Simulation summary

## ZrSi2 (space group Cmcm)
phonons alone in r2SCAN, at 300 K results
electron λ_mfp (300 K, r2SCAN): 15.1 nm

## holmium digallide (HoGa2) (space group No. 191)
phonons alone in r2SCAN, at 300 K results
electron λ_mfp (300 K, r2SCAN): 5.5 nm

## YRh3Ga2 (space group No. 74)
phonons alone in r2SCAN, at 300 K results
electron λ_mfp (300 K, r2SCAN): 6.3 nm

## ScTi5N6 (space group No. 12)
phonons alone in r2SCAN, at 300 K results
electron λ_mfp (300 K, r2SCAN): 4.0 nm

## Zr2NbBeB5 (space group No. 156)
phonons alone in r2SCAN, at 300 K results
electron λ_mfp (300 K, r2SCAN): 38.6 nm

## ScMgAu2 (space group No. 123)
phonons alone in r2SCAN, at 300 K results
electron λ_mfp (300 K, r2SCAN): 7.5 nm

## DyPdCuSi2 (space group No. 119)
phonons alone in r2SCAN, at 300 K results
electron λ_mfp (300 K, r2SCAN): 11.9 nm

## Na2TaH6 (space group P-62m)
phonons alone in r2SCAN, at 300 K results
electron λ_mfp (300 K, r2SCAN): 3.6 nm

## Sc4AsS3 (space group I4/mmm)
phonons alone in r2SCAN, at 300 K results
electron λ_mfp (300 K, r2SCAN): 4.5 nm

## TiNiP (space group No. 62)
phonons alone in r2SCAN, at 300 K results
electron λ_mfp (300 K, r2SCAN): 2.6 nm

## NdB2C (space group No. 55)
phonons alone in r2SCAN, at 300 K results
electron λ_mfp (300 K, r2SCAN): 7.7 nm

## LaNb2B6 (space group No. 71)
phonons alone in r2SCAN, at 300 K results
electron λ_mfp (300 K, r2SCAN): 6.3 nm

## HfMoTc2 (space group Fm-3m)
phonons alone in r2SCAN, at 300 K results
electron λ_mfp (300 K, r2SCAN): 19.9 nm

## Rb2Au3 (space group No. 71)
phonons alone in r2SCAN, at 300 K results
electron λ_mfp (300 K, r2SCAN): 16.4 nm

## Ti2V4C5 (space group No. 12)
phonons alone in r2SCAN, at 300 K results
electron λ_mfp (300 K, r2SCAN): 10.9 nm

## ordered Cs0.5K3.5Br (space group No. 166)
phonons alone in r2SCAN, at 300 K results
electron λ_mfp (300 K, r2SCAN): 31.3 nm

## ScCuAl4 (space group No. 139)
phonons alone in r2SCAN, at 300 K results
electron λ_mfp (300 K, r2SCAN): 14.0 nm

## Mg6HfN2 (space group No. 164)
phonons alone in r2SCAN, at 300 K results
electron λ_mfp (300 K, r2SCAN): 15.3 nm

## ScNbB4 (space group No. 191)
phonons alone in r2SCAN, at 300 K results
electron λ_mfp (300 K, r2SCAN): 25.2 nm

## TiCuAl4 (space group No. 139)
phonons alone in r2SCAN, at 300 K results
electron λ_mfp (300 K, r2SCAN): 9.7 nm

## zirconium mononitride (ZrN) (space group No. 194)
phonons alone in r2SCAN, at 300 K results
electron λ_mfp (300 K, r2SCAN): 8.5 nm

## CsTi6Ge2Si4Te6 (space group No. 69)
phonons alone in r2SCAN, at 300 K results
electron λ_mfp (300 K, r2SCAN): 12.4 nm

## HoNiP (space group No. 194)
phonons alone in r2SCAN, at 300 K results
electron λ_mfp (300 K, r2SCAN): 6.5 nm

## Mg2HfB6 (space group No. 191)
phonons alone in r2SCAN, at 300 K results
electron λ_mfp (300 K, r2SCAN): 14.2 nm